r2SCAN predicts that InPd5As in P4/mmm has a calculated band gap of 0.0 eV.

PBEsol gives Au2Ti3W3 in R32 a calculated band gap of 0.0 eV.

PBEsol gives Ag2At6CuLi3 in P31m a calculated band gap of 0.9 eV.

HSE06 predicts that BaHfO9Sn2Sr2 in P3m1 has a calculated band gap of 4.7 eV.